First-principles data

Within RPA@r2SCAN, Mo<sub>3</sub>Zr in Immm is found to have a ΔE<sub>f</sub> of 0.00 eV per atom.

Within MACE-MPA-0 (machine-learned potential), Co<sub>3</sub>Ni<sub>4</sub>Ru in P4/mmm is found to have a bulk elastic modulus of 233 GPa.

Cd2Mn2SSe3 in P1 (-1.2% uniaxial strain along [001]) was studied in PBEsol, where its m<sub>e</sub>* equals 0.21 m_e.

Within SevenNet-l3i5+D3(BJ) (machine-learned potential), CS<sub>2</sub> in Pbcn is found to have an atomic volume of 26.7 Å3/atom.